Computed values

formula	case	theory	remark	Hf 4f7/2 chemical shift referenced to the substrate's own Hf 4f7/2 line [eV]
hydroxylated monoclinic HfO2(-111), with 2.3 terminal OH and 2.3 bridging OH per nm²	surface Hf atom (bonded to 6 O, and to O of the adsorbate; 1.6 Å below the adsorbate-free surface's top heavy atom) beside the adsorbed product of the step O-Hf(NEtMe)3* + H2O → O-Hf(NEtMe)2(OH)* + HNEtMe (earlier: Hf(NEtMe)4 binds at O-H and loses NEtMe as HNEtMe), coverage 0.76 per nm²	PBEsol ΔSCF on r2SCAN+rVV10 geometries	its lab check passed, but had no case like this; the product may have lower forms; less sure for a transition metal in a compound	0.13